Calculated properties

## MnGe2O6 [P42/mnm], temperature: 300, grain: 20
r2SCAN+U results
remark: without scattering by spins
largest principal value of the r2SCAN+U BTE lattice thermal conductivity tensor at 300 K: 46.43 W/m·K
r2SCAN+U BTE mean phonon thermal conductivity at 300 K neglecting phonon-isotope scattering: 39.17 W/m·K
a-axis lattice thermal conductivity κ_lat at 300 K (r2SCAN+U, phonon BTE): 33.01 W/m·K
lattice contribution to the thermal conductivity along b at 300 K (Peierls–Boltzmann equation, r2SCAN with a Hubbard U correction): 33.01 W/m·K
κL along c at 300 K (r2SCAN+U, phonon BTE): 46.43 W/m·K

## Al5Ga2P5S3 [Pmc21]
an optimally tuned hybrid (PBE-based) results
optimally tuned αSR: 28.6 %
spread of the Wannier function used for tuning: 2.70 Å²